## α-cristobalite SiO2(101) slab with 4.9 single Si–OH groups per square nanometer of surface, reaction O-Al(OMe)2* + H2O → O-Al(OH)(OMe)* + MeOH (co-reactant's ligand exchange; following O-H* + Al(OMe)3 → O-Al(OMe)2* + MeOH; the grafted Al is bonded to one O and one OH of the surface), cell area 1.63 nm²
HSE06-D3(BJ)//r²SCAN+rVV10 results
theoretical thin-slab band gap including surface states before the reaction: 5.99 eV
vacuum-aligned highest occupied eigenvalue of the initial slab: -7.38 eV
slab LUMO energy relative to vacuum before the reaction step: -1.39 eV
theoretical band gap Eg of the thin slab with surface states at the transition-state geometry: 6.25 eV
theoretical electronic gap of the thin slab model with its surface states following the reaction and release of any volatile product: 6.44 eV
vacuum-referenced highest occupied level of the reacted slab once any volatile product has desorbed: -8.16 eV

## amorphous Si3N4 terminated with 4.3 F atoms and 4.3 NH groups per nm², etch step (*N)2(*NH)SiF + HF(g) + H2O(g) → (*N)(*NH)SiF2 + *NH + H2O(g) (HF breaking the Si-N back bond (to *N), with H2O as the proton's relay), Si site with initial bond lengths Si-F 1.59 Å and Si-N 1.69, 1.80, 1.84 Å, breaking the 1.80 Å bond, 1.16 nm² cell
HSE06-D3(BJ)//r²SCAN+rVV10 results
remark: one patch of a glass that a learned potential made; one site of one small amorphous model; the surface is metastable, as it has a lower form
theoretical band gap of the thin slab before the reaction step, including surface states: 4.97 eV
pre-reaction highest occupied energy level of the slab with respect to vacuum: -6.93 eV
lowest unoccupied level of the slab relative to the vacuum level before reaction: -1.96 eV
theoretical energy gap Eg of the thin slab with its surface states at the transition state: 5.04 eV

## H-terminated Si(100)-(2×1) with one H per dimer atom, reaction Si-H* + AlCl3 → Si-Cl* + AlHCl2 (ligand's swap with surface hydrogen), cell area 1.18 nm²
HSE06-D3(BJ)//r²SCAN+rVV10 results
remark: its k-points omit Γ, so the gap may be too wide
theoretical thin-slab band gap including surface states before the reaction: 2.12 eV
vacuum-aligned highest occupied eigenvalue of the initial slab: -5.50 eV
slab LUMO energy relative to vacuum before the reaction step: -3.38 eV
theoretical band gap Eg of the thin slab with surface states at the transition-state geometry: 2.04 eV
theoretical electronic gap of the thin slab model with its surface states following the reaction and release of any volatile product: 2.10 eV
vacuum-referenced highest occupied level of the reacted slab once any volatile product has desorbed: -5.72 eV